{"formula": "ordered Mg₀.₇₅Zn₀.₂₅Pt", "sg": "No. 12", "case": "In-on-Zn substitution, 1 out of 4", "xc": "r²SCAN", "remark": "doubtful", "electronic density of states near the Fermi level (within about 0.4 eV) [states/eV per atom]": 0.237}